HSE06 predicts that the Ga_{Al}–V_{N} pair in wurtzite aluminum nitride (charge +2, spin 1/2, about Cs symmetry, nucleus: Al with 4 N at 1.87 to 1.91 Å, 3.02 Å from the atom with the most spin, mean of 2 alike) (remark: rough, as it's sensitive to the k-mesh; the isotropic part lacks core polarization) has an isotropic hyperfine parameter a for ²⁷Al of 9.30 MHz and a ²⁷Al dipolar hyperfine coupling b (A_∥ = a_iso + 2b) of 0.69 MHz.
PBEsol on HSE06 geometries gives Hf_{Al} in theta-alumina (charge 0, spin 1/2, on the Al site with 6 O at a mean 1.93 Å, about Cs symmetry, nucleus: Al with 6 O at 1.81 to 1.99 Å, 3.05 Å from the atom with the most spin, mean of 2 alike) (remark: the isotropic part lacks core polarization) an isotropic hyperfine parameter a for ²⁷Al of 82.9 MHz and a ²⁷Al dipolar hyperfine coupling b (A_∥ = a_iso + 2b) of 1.56 MHz.